DFT results

Compound & System & Method & Remark & Electron barrier height for polarization directed away from the interface [eV] & E_C − E_F at the interface that the polarisation points towards [eV] & Hole injection barrier at the electrode from which the polarization points away [eV] & Hole barrier height for polarization directed toward the interface [eV] \\
\hline
a shorted capacitor of polar (Pca21) Hf0.5Zr0.5O2 (001) between Ti-ended TiN(111) electrodes & 8 cation planes thick, ordered alloy, rock-salt TiN strained to fit the film, single domain, polarization counted from cubic fluorite, with Sn in place of all the outermost cations at its top interface, polarized away from the top interface & spin-polarized r2SCAN+rVV10 on geometries relaxed without spin & the same calculation in HSE06 missed its lab check; an interface reacted; the film became distorted at an interface & 2.59 & 0.64 & 1.99 & 3.95 \\
short-circuited Mo(110)/wurtzite Al0.67Sc0.33N(0001)/Mo(110) capacitor & 8 cation planes thick, ordered alloy with zigzag chains of the rarer cation, bcc Mo strained to fit the film, abrupt single-domain model, with Pt in place of the metal of the electrode's first plane at its top interface, polarized toward the top interface & PBEsol on r2SCAN+rVV10 geometries & the same calculation in HSE06 missed its lab check; an electrode reconstructed & 0.80 & 1.35 & 2.07 & 1.53 \\